- Ca$_3$CoB [P4/nmm, #129]: r²SCAN calculated band gap E$_g$ 0.00 eV